Simulation summary

Formula & Space group & Method & Remark & Enthalpy of formation [eV per atom] \\
\hline
LaRu$_{3}$SiSb & P$\bar{6}$m2 & SCAN & doubtful: it includes the strain energy of another functional's geometry & -0.48 \\
VSnS$_{4}$ (vanadium tin sulfide) & Cmmm & GGA-PBEsol & - & -0.49 \\
HfTaCSi & R3m & GGA-PBEsol & doubtful: it includes the strain energy of another functional's geometry & -0.60 \\
ordered Ba$_{0.5}$Sr$_{0.5}$ZrO$_{3}$ & Amm2 & GGA-PBE & - & -3.29 \\